Simulation summary

1. gaseous GaH3(SMe2), name: (dimethyl sulfide)trihydridogallium: ωB97X-D3(BJ) zero-point energy 2.685 eV
2. gaseous RuH4⁻, doublet, anion of: ruthenium tetrahydride: ωB97X-D3(BJ) zero-point energy 0.600 eV, lowest harmonic wavenumber 166 cm-1, highest harmonic wavenumber 2062 cm-1
3. gaseous PMe2(SMe), name: (methanethiolato)dimethylphosphine: ωB97X-D3(BJ) zero-point energy 3.152 eV
4. gaseous Mo(cod)(CO)4⁺, doublet, cation of: tetracarbonyl(1,5-cyclooctadiene)molybdenum: ωB97X-D3(BJ) zero-point energy 5.951 eV
5. gaseous CH2SH⁻, singlet, anion of: sulfanylmethyl radical: ωB97X-D3(BJ) zero-point energy 0.854 eV, lowest harmonic wavenumber 547 cm-1, highest harmonic wavenumber 3083 cm-1
6. gaseous TaO(OMe)2⁻, singlet, anion of: dimethoxooxotantalum: ωB97X-D3(BJ) zero-point energy 2.308 eV
7. gaseous c-C5F8, name: octafluorocyclopentene: ωB97X-D3(BJ) zero-point energy 1.490 eV
8. gaseous HfF4(CO), name: carbonyltetrafluorohafnium: ωB97X-D3(BJ) zero-point energy 0.403 eV, lowest harmonic wavenumber 58 cm-1, highest harmonic wavenumber 2305 cm-1
9. gaseous isoprene, name: 2-methyl-1,3-butadiene: ωB97X-D3(BJ) zero-point energy 3.112 eV
10. gaseous WO(NMe2)2⁺, doublet, cation of: bis(dimethylamido)oxotungsten: ωB97X-D3(BJ) zero-point energy 4.612 eV
11. gaseous YMe, name: methylyttrium: ωB97X-D3(BJ) zero-point energy 0.884 eV, lowest harmonic wavenumber 310 cm-1, highest harmonic wavenumber 3080 cm-1
12. gaseous TaO(OMe)2, name: dimethoxooxotantalum: ωB97X-D3(BJ) zero-point energy 2.351 eV
13. gaseous Ru(allyl)2(cod)⁺, doublet, cation of: bis(allyl)(1,5-cyclooctadiene)ruthenium: ωB97X-D3(BJ) zero-point energy 9.015 eV
14. gaseous GeCl3I⁺, doublet, cation of: trichloroiodogermane: ωB97X-D3(BJ) zero-point energy 0.138 eV, lowest harmonic wavenumber 43 cm-1, highest harmonic wavenumber 527 cm-1
15. gaseous SnClI, name: chloroiodotin: ωB97X-D3(BJ) zero-point energy 0.042 eV
16. gaseous Sn(hmds)2⁺, doublet, cation of: bis(bis(trimethylsilyl)amido)tin: ωB97X-D3(BJ) zero-point energy 12.543 eV
17. gaseous Ni(CO)3(PF3)⁺, doublet, cation of: tricarbonyl(trifluorophosphine)nickel: ωB97X-D3(BJ) zero-point energy 0.912 eV
18. gaseous [GaBr3]2, name: gallium tribromide dimer: ωB97X-D3(BJ) zero-point energy 0.179 eV, lowest harmonic wavenumber 14 cm-1, highest harmonic wavenumber 371 cm-1
19. gaseous GeMe2Br⁺, singlet, cation of: bromodimethylgermanium: ωB97X-D3(BJ) zero-point energy 2.019 eV
20. gaseous WBr5⁺, singlet, cation of: tungsten pentabromide: ωB97X-D3(BJ) zero-point energy 0.131 eV, lowest harmonic wavenumber 25 cm-1, highest harmonic wavenumber 317 cm-1
21. gaseous CrBr4⁻, quartet, anion of: chromium tetrabromide: ωB97X-D3(BJ) zero-point energy 0.094 eV, lowest harmonic wavenumber 43 cm-1, highest harmonic wavenumber 342 cm-1
22. gaseous YCl3(NH3)⁺, doublet, cation of: amminetrichloroyttrium: ωB97X-D3(BJ) zero-point energy 1.127 eV, lowest harmonic wavenumber 18 cm-1, highest harmonic wavenumber 3539 cm-1
23. gaseous TiF(OH)3, name: fluorotrihydroxotitanium: ωB97X-D3(BJ) zero-point energy 1.115 eV, lowest harmonic wavenumber 172 cm-1, highest harmonic wavenumber 3942 cm-1
24. gaseous Pt(CO)2(CNMe)⁺, doublet, cation of: dicarbonyl(methyl isocyanide)platinum: ωB97X-D3(BJ) zero-point energy 1.738 eV
25. gaseous GaFI2⁻, doublet, anion of: fluorodiiodogallium: ωB97X-D3(BJ) zero-point energy 0.080 eV
26. gaseous Hf(NH2)(NMe2)2, name: amidobis(dimethylamido)hafnium: ωB97X-D3(BJ) zero-point energy 5.101 eV
27. gaseous C6F12O⁺, doublet, cation of: perfluoro(2-methyl-3-pentanone): ωB97X-D3(BJ) zero-point energy 2.038 eV
28. gaseous SiCp⁺, singlet, cation of: (cyclopentadienyl)silicon: ωB97X-D3(BJ) zero-point energy 2.343 eV
29. gaseous WSF2⁻, doublet, anion of: difluorosulfidotungsten: ωB97X-D3(BJ) zero-point energy 0.133 eV
30. gaseous Ga(acac)3, name: tris(acetylacetonato)gallium: ωB97X-D3(BJ) zero-point energy 9.303 eV
31. gaseous TiBr2⁻, quartet, anion of: titanium dibromide: ωB97X-D3(BJ) (remark: a ground state's spin is unsure) zero-point energy 0.033 eV
32. gaseous In(allyl)2⁺, singlet, cation of: bis(allyl)indium: ωB97X-D3(BJ) zero-point energy 3.824 eV